According to DFT (r2SCAN), the (100) surface of Pd2AuGa2 (P4/mbm) (3.6 Å film) has a mean NN distance of 2.594 Å, a separation of the film's two opposite outermost atomic planes of 2.204 Å and a shortest interatomic distance d_min of 2.531 Å.
According to hybrid DFT (HSE06), the (001) surface of YbPtGe (Pnma) (7.4 Å film) (remark: doubtful: it includes the strain energy of another functional's geometry) has a specific surface energy of 1.28 J m-2.
According to DFT (r2SCAN), SnGe2Si2 (Imm2) has a cell parameter a of 4.063 Å, a lattice parameter b of 4.067 Å and a cell parameter along the c axis of 28.90 Å.
At the DFT (r2SCAN) level, Mg₅Rh₄Ga₂(001) surface (P1̄, No. 2) (7.5 Å thick) shows a mean NN distance of 2.522 Å, a separation of the film's two opposite outermost atomic planes of 7.618 Å and a shortest interatomic distance d_min of 2.421 Å.
According to BLYP, La₅NS₄(100) surface (R3̄m, No. 166) (13.6 Å thick) (remark: doubtful: it includes the strain energy of another functional's geometry) has a specific surface energy of 0.99 J m-2.
At the DFT (PBEsol) level, substitutional lead on the phosphorus site in a sheet of LiAlP₂S₆ (1-in-8 replacement) shows a substitution energy E_sub of 3.07 eV.
According to SevenNet-l3i5 (machine-learned potential), Zr2TaNb2VN2 (I4mm) has a polycrystalline shear modulus in the Voigt-Reuss-Hill approximation of 61.83 GPa, a Young's modulus (Voigt–Reuss–Hill average) of 167.8 GPa, a frequency of the highest optical mode at Γ in the computed cell of 641.6 cm^-1, an excess enthalpy over a mechanical mixture of P4mm ZrTaNbN and P4mm ZrNbVN of 8.393 meV atom⁻¹, a Poisson's ratio (Voigt–Reuss–Hill average) of 0.357 and a polycrystalline P-wave velocity of 5.678 km s⁻¹.
At the DFT (r2SCAN) level, a neutral vanadium-on-niobium antisite in VTa₃NbC₅ (R3m, No. 160) (supercell size: 40 atoms) shows a density of states N(E) averaged over approximately EF ± 0.4 eV of 0.376 states/eV per atom.
According to DFT (r2SCAN), BaOsF₆ (R3̄m, No. 166) (remark: doubtful) has an average electron effective mass of 7.13 m0.
At the DFT (PBEsol) level, Sr₄Ag₄TeS₃Br₄ (I4mm, No. 107) (remark: doubtful: the cell and its end members may not have kept one structure) shows an excess enthalpy over a mechanical mixture of P4/nmm SrAgTeBr and P4/nmm SrAgSBr of 8.448 meV atom⁻¹.
At the DFT (r2SCAN) level, Mn₂CoAl₂B₂(100) surface (Cmmm, No. 65) (4.3 Å thick) shows a net magnetization of 1.05 μ_B/atom.
According to SCAN+rVV10, substitutional phosphorus on the nitrogen site in LaNiSiN (P4/nmm, No. 129) (1-in-8 replacement) has a density of states N(E) averaged over approximately EF ± 0.4 eV of 0.453 states/eV per atom.